## Sn6NiCoRe4 in Immm, orthorhombic
HSE06 results
remark: doubtful: the cell and its end members may not have kept one structure
mixing energy relative to Re2CoSn3 and Re2NiSn3 in the Cmmm structure: -17.14 meV per atom